Simulation summary

Calculations on a neutral S antisite on the Se site in Lu₄SSe₃ (space group Pm3̄m) (32-atom cell) with DFT (PBEsol) yield a density of states within about 0.4 eV of the Fermi level of 0.454 states/eV per atom.
Calculations on MgZrRhGa (space group F-43m) with rSCAN yield a density of states within about 0.4 eV of the Fermi level of 0.417 states/eV per atom.
With DFT-LDA, we obtain for niobium a density of states within about 0.4 eV of the Fermi level of 1.452 states/eV per atom.
With r2SCAN meta-GGA, we obtain for a neutral Hf interstitial in HfZr₂ (space group P6/mmm) (36-atom cell) a density of states within about 0.4 eV of the Fermi level of 0.854 states/eV per atom.
With r2SCAN+rVV10, we obtain for TiTaV2O6 (space group R3) a density of states within about 0.4 eV of the Fermi level of 0.353 states/eV per atom, a spin polarisation near the Fermi level of -18.50 % and a largest spin moment on one atom of 2.128 μB.
Calculations on LaAuZn2Si (space group C2) with HSE06 hybrid DFT yield a density of states within about 0.4 eV of the Fermi level of 0.293 states/eV per atom.
Calculations on Hf₂Si₂W (space group P4/mbm) with r2SCAN+SOC yield a density of states within about 0.4 eV of the Fermi level of 0.283 states/eV per atom.
With HSE06 hybrid DFT, we obtain for Al₉FeMg₃Si₅ (space group P31m) a density of states within about 0.4 eV of the Fermi level of 0.178 states/eV per atom.
With r2SCAN+SOC, we obtain for InLa₇ (space group Fm3̄m) a density of states within about 0.4 eV of the Fermi level of 1.384 states/eV per atom.
With DFT-LDA, we obtain for Ta on the Ca site in Ca₂GaPd₃ (space group R3̄m) (12.5% Ta) a density of states within about 0.4 eV of the Fermi level of 0.513 states/eV per atom.
With optB88-vdW, we obtain for Ti on the Zr site (site 1 of 3) in HfN₂Sn₂Zr₃ (space group P3m1) (1 in 12) (remark: doubtful) a density of states within about 0.4 eV of the Fermi level of 0.503 states/eV per atom.
Calculations on As on the S site (site 6 of 7) in S₇SeV₂W₂ (space group P3m1) (1 in 21) with r2SCAN+D3(BJ) yield a density of states within about 0.4 eV of the Fermi level of 0.239 states/eV per atom, a spin polarisation near the Fermi level of 7.76 %, a net spin moment of the cell of 5.049 μB and a largest spin moment on one atom of 1.072 μB.
Calculations on a neutral O interstitial in VPt6Pd (space group P4/mmm) (32-atom cell) with HSE06 hybrid DFT yield a density of states within about 0.4 eV of the Fermi level of 0.704 states/eV per atom.
With DFT-LDA, we obtain for Ni (space group Fm-3m) a density of states within about 0.4 eV of the Fermi level of 1.511 states/eV per atom, a spin polarisation near the Fermi level of -62.10 % and a largest spin moment on one atom of 0.646 μB. In the lab, it shows an ordered moment of 0.6 μB (fcc, for Ni, 0 K, neutron diffraction).
Calculations on I on the Se site (site 5 of 5) in Pt₃Se₅Te₃Zr (space group P3m1) (1 in 15) with rVV10 yield a density of states within about 0.4 eV of the Fermi level of 0.417 states/eV per atom.
With r2SCAN meta-GGA, we obtain for a neutral La vacancy (7-fold site) in BrLa₅Sn₃ (space group P6₃/mcm) (36-atom cell) a density of states within about 0.4 eV of the Fermi level of 0.693 states/eV per atom.